Simulation summary

| compound | symmetry | method | result | measured |
|---|---|---|---|---|
| monoclinic MgCrO4 | #12 | DFT (r2SCAN) | density 3.15 g/cm3; energy above the convex hull of competing phases 14 meV per atom; E_coh per atom 5.02 eV/atom | - |
| cubic Fe11Si5 | #221 | DFT (r2SCAN) | density 7.39 g/cm3; energy above the convex hull of competing phases 64 meV per atom; E_coh per atom 4.83 eV/atom; total density of states (TDOS) at EF 0.53 per eV per atom | - |
| V7Zn | R-3m | DFT (r2SCAN) | density 6.55 g/cm3; energy above the convex hull of competing phases 24 meV per atom; E_coh per atom 4.27 eV/atom; total density of states (TDOS) at EF 0.95 per eV per atom | - |
| tetragonal BaCaHf2O6 | #107 | DFT (r2SCAN) | density 7.34 g/cm3; energy above the convex hull of competing phases 76 meV per atom; E_coh per atom 6.97 eV/atom | - |
| orthorhombic BaSm2O4 | #62 | DFT (r2SCAN) | density 7.17 g/cm3; energy above the convex hull of competing phases -27 meV per atom | - |
| orthorhombic Ca2Zn5Ge | #63 | r²SCAN+rVV10 | density 5.26 g/cm3; energy above the convex hull of competing phases 40 meV per atom; E_coh per atom 2.48 eV/atom; total density of states (TDOS) at EF 0.51 per eV per atom | - |
| monoclinic Mg2CdWO6 | #4 | DFT (r2SCAN) | density 6.77 g/cm3; energy above the convex hull of competing phases 51 meV per atom; E_coh per atom 5.34 eV/atom | - |
| rhombohedral Al2Ti5N3 | #166 | DFT (r2SCAN) | density 4.51 g/cm3; energy above the convex hull of competing phases 9 meV per atom; E_coh per atom 5.92 eV/atom; total density of states (TDOS) at EF 0.53 per eV per atom | - |
| SnGe | F-43m | DFT (r2SCAN) | density 5.52 g/cm3; E_coh per atom 3.54 eV/atom; total density of states (TDOS) at EF 0.00 per eV per atom | - |
| tetragonal LaGa2Al2 | #139 | DFT (r2SCAN) | density 5.44 g/cm3; energy above the convex hull of competing phases -17 meV per atom; E_coh per atom 3.91 eV/atom; total density of states (TDOS) at EF 0.45 per eV per atom | - |
| La2Sb | I4/mmm | r²SCAN+rVV10 | density 6.81 g/cm3; energy above the convex hull of competing phases -36 meV per atom; E_coh per atom 4.84 eV/atom; total density of states (TDOS) at EF 0.91 per eV per atom | density 6.87 g/cm³ (298 K, X-ray density) |
| Li3Ce4O4S4 | I-42m | DFT (r2SCAN) | density 4.90 g/cm3; energy above the convex hull of competing phases 2 meV per atom; E_coh per atom 5.68 eV/atom | - |
| AgCdGaTe3 | C2221 | DFT (r2SCAN) | density 5.79 g/cm3; energy above the convex hull of competing phases 8 meV per atom; E_coh per atom 2.67 eV/atom | - |
| Pb6SnO8 | F-43m | DFT (r2SCAN) | density 7.13 g/cm3; energy above the convex hull of competing phases 80 meV per atom; E_coh per atom 4.16 eV/atom | - |
| trigonal Sr2SeBr2 | #164 | r²SCAN+rVV10 | density 4.08 g/cm3; energy above the convex hull of competing phases 38 meV per atom; E_coh per atom 4.28 eV/atom | - |
| trigonal La2EuO3 | #164 | r²SCAN+rVV10 | density 8.01 g/cm3; energy above the convex hull of competing phases 5 meV per atom; E_coh per atom 6.36 eV/atom; total density of states (TDOS) at EF 0.36 per eV per atom | - |
| orthorhombic Ca3Cu3Ga8 | #71 | r²SCAN+rVV10 | density 5.87 g/cm3; energy above the convex hull of competing phases 22 meV per atom; E_coh per atom 3.52 eV/atom; total density of states (TDOS) at EF 0.25 per eV per atom | - |
| monoclinic SrCa5O6 | #12 | DFT (r2SCAN) | density 3.71 g/cm3; energy above the convex hull of competing phases 19 meV per atom; E_coh per atom 5.59 eV/atom | - |
| monoclinic BeP2 | #15 | DFT (r2SCAN) | density 2.49 g/cm3; energy above the convex hull of competing phases -217 meV per atom; E_coh per atom 3.92 eV/atom | BeP2 (phase not stated): density 2.49 g/cm³ |
| orthorhombic BaGd2NiO5 | #71 | r²SCAN+U+rVV10 | density 7.81 g/cm3; energy above the convex hull of competing phases -5 meV per atom | - |
| triclinic BiZn2VO6 | #2 | DFT (r2SCAN) | density 6.21 g/cm3; energy above the convex hull of competing phases 4 meV per atom; E_coh per atom 4.59 eV/atom | - |
| Ba2Zn6Si3 | P-62m | DFT (r2SCAN) | density 5.46 g/cm3; energy above the convex hull of competing phases 49 meV per atom; E_coh per atom 2.73 eV/atom; total density of states (TDOS) at EF 0.24 per eV per atom | - |
| Sn6GeO8 | F-43m | DFT (r2SCAN) | density 5.20 g/cm3; energy above the convex hull of competing phases 49 meV per atom; E_coh per atom 4.52 eV/atom | - |
| tetragonal Ta3B2 | #127 | DFT (r2SCAN) | density 14.92 g/cm3; energy above the convex hull of competing phases -31 meV per atom; E_coh per atom 7.95 eV/atom; total density of states (TDOS) at EF 0.24 per eV per atom | density 15 g/cm³ (X-ray) |
| BaYF5 | C2/c | DFT (r2SCAN) | density 5.09 g/cm3; energy above the convex hull of competing phases 8 meV per atom; E_coh per atom 5.89 eV/atom | - |
| monoclinic Na2AsS3 | #12 | DFT (r2SCAN) | density 2.53 g/cm3; energy above the convex hull of competing phases 12 meV per atom; E_coh per atom 3.15 eV/atom | - |
| tetragonal LuScIr2 | #123 | DFT (r2SCAN) | density 14.29 g/cm3; energy above the convex hull of competing phases 10 meV per atom; E_coh per atom 6.71 eV/atom; total density of states (TDOS) at EF 0.29 per eV per atom | - |
| hexagonal ZrTiAl | #194 | DFT (r2SCAN) | density 4.96 g/cm3; energy above the convex hull of competing phases 36 meV per atom; E_coh per atom 5.01 eV/atom; total density of states (TDOS) at EF 0.93 per eV per atom | - |
| hexagonal BaGa2O4 | #173 | DFT (r2SCAN) | density 5.15 g/cm3; energy above the convex hull of competing phases 6 meV per atom; E_coh per atom 5.17 eV/atom | - |
| orthorhombic AuPb4 | #68 | DFT (r2SCAN) | density 11.69 g/cm3; energy above the convex hull of competing phases 9 meV per atom; E_coh per atom 2.99 eV/atom; total density of states (TDOS) at EF 0.47 per eV per atom | - |
| monoclinic GaMoO3 | #15 | r²SCAN+U | density 5.46 g/cm3; energy above the convex hull of competing phases 92 meV per atom | - |
| WRh31 | Pm-3m | revTPSS | density 12.89 g/cm3; total density of states (TDOS) at EF 1.19 per eV per atom | - |